{"compound": "MgGe2ZnO4", "space_group": "P3m1", "method": "SCAN", "mean electron effective mass [electron masses]": 0.94}
{"compound": "WMoS3Se", "space_group": "Cm", "system": "+1.5% biaxial strain in the (100) plane, other dimensions held", "method": "PBE+D3(BJ)", "mean electron effective mass [electron masses]": 0.59}
{"compound": "ZrHfS3Se", "space_group": "P3m1", "system": "uniaxial strain ∥ [0001]: +2%", "method": "PBE+D3(BJ)", "mean electron effective mass [electron masses]": 0.49}
{"compound": "In2Ge2O5", "space_group": "P-3m1", "method": "GGA-PBE", "mean electron effective mass [electron masses]": 0.17}
{"compound": "MgSrS2", "space_group": "R-3m", "method": "GGA-PBE", "mean electron effective mass [electron masses]": 0.43}
{"compound": "Li2TaNbO6", "space_group": "R-3", "method": "GGA-PBE", "mean electron effective mass [electron masses]": 0.60}
{"compound": "GaBS2", "space_group": "P-6m2", "method": "DFT-LDA", "mean electron effective mass [electron masses]": 0.46}
{"compound": "potassium lutetium sulfide", "space_group": "R-3m", "system": "pressure: 0.5 GPa", "method": "GGA-PBEsol", "mean electron effective mass [electron masses]": 0.47}
{"compound": "Al4Ga3PAs6", "space_group": "Cm", "method": "GGA-PBE", "mean electron effective mass [electron masses]": 0.08}
{"compound": "Ge5SiN8", "space_group": "I-4", "system": "+2% biaxial strain in the (001) plane", "method": "GGA-PBEsol", "mean electron effective mass [electron masses]": 0.24}
{"compound": "InSe", "system": "sheet", "method": "MS2", "mean electron effective mass [electron masses]": 0.20}
{"compound": "Ag2In2GeS6", "space_group": "Cc", "system": "+1.12% shear strain between [010] and [001]", "method": "GGA-PBEsol", "mean electron effective mass [electron masses]": 0.18}
{"compound": "WMg2GeO6", "space_group": "R3", "method": "GGA-PBEsol", "remark": "doubtful", "mean electron effective mass [electron masses]": 4.21}
{"compound": "BaSrTi2O6", "space_group": "P4/mmm", "method": "DFT-LDA", "mean electron effective mass [electron masses]": 0.53}
{"compound": "high quartz (silica)", "system": "under uniaxial strain of +4.5% in the [1-100] direction, other dimensions fixed", "method": "GGA-PBE", "mean electron effective mass [electron masses]": 0.51, "experiment": "SiO2 (amorphous): electron mass 0.5 m_e (film, tunnelling effective mass, thermally grown thin oxide, Fowler-Nordheim tunnelling)"}
{"compound": "CdCaF4", "space_group": "R-3m", "system": "+1.5% (10-10) biaxial strain", "method": "GLLB-SC", "mean electron effective mass [electron masses]": 0.70}
{"compound": "Zn5Mg3S8", "space_group": "Pm", "system": "+1% (100) biaxial strain", "method": "DFT-LDA", "mean electron effective mass [electron masses]": 0.19}
{"compound": "CuAlTi2O6", "space_group": "R3", "system": "-1.5% biaxial strain in the (0001) plane", "method": "r2SCAN meta-GGA", "remark": "doubtful", "mean electron effective mass [electron masses]": 3.04}
{"compound": "Ga2B3N3P2", "space_group": "Cm", "system": "pressure: 15 GPa", "method": "GGA-PBEsol", "mean electron effective mass [electron masses]": 0.40}
{"compound": "InAl5Sb6", "space_group": "P31m", "system": "-1.2% biaxial strain in the (10-10) plane", "method": "GGA-PBE", "mean electron effective mass [electron masses]": 0.15}
{"compound": "Mn4Mg2S5Se", "space_group": "P3m1", "method": "revPBE", "remark": "doubtful", "mean electron effective mass [electron masses]": 2.50}
{"compound": "15R-silicon carbide", "system": "-0.75% (0001) biaxial strain", "method": "BLYP", "mean electron effective mass [electron masses]": 0.37, "experiment": "unstrained SiC (15R, R3m): electron mass 1 m_e"}
{"compound": "InGaO3", "space_group": "R-3", "method": "GLLB-SC", "mean electron effective mass [electron masses]": 0.25}
{"compound": "ScInN2", "space_group": "P3m1", "system": "+2% biaxial strain parallel to (0001), zero out-of-plane strain", "method": "GGA-PBEsol", "mean electron effective mass [electron masses]": 0.19}
{"compound": "Al2PAs", "space_group": "R3m", "method": "r2SCAN meta-GGA", "mean electron effective mass [electron masses]": 0.32}
{"compound": "Hf2SnBaO6", "space_group": "P4/mmm", "method": "GGA-PBE", "remark": "doubtful", "mean electron effective mass [electron masses]": 0.85}
{"compound": "Zn2Sn3MgO6", "space_group": "Pm", "method": "PBE+D3(BJ)", "remark": "doubtful", "mean electron effective mass [electron masses]": 0.81}
{"compound": "AlInSc2N4", "space_group": "R3m", "method": "GGA-PBEsol", "mean electron effective mass [electron masses]": 0.42}
{"compound": "titanium dioxide", "space_group": "Fd-3m", "system": "-0.75% (110) biaxial strain", "method": "GGA-PBE", "mean electron effective mass [electron masses]": 0.91, "experiment": "unstrained TiO2 (anatase, I41/amd): electron mass 1 m_e (single crystal)"}
{"compound": "NaBiTi2O6", "space_group": "I-42m", "method": "GGA-PBEsol", "remark": "doubtful", "mean electron effective mass [electron masses]": 0.89}
{"compound": "BaHfSi3O9", "space_group": "P-6c2", "system": "+0.8% biaxial strain in the (0001) plane", "method": "BLYP", "mean electron effective mass [electron masses]": 0.64}
{"compound": "HfSn3O8", "space_group": "I-42m", "system": "at 10 GPa", "method": "GGA-PBEsol", "mean electron effective mass [electron masses]": 0.24}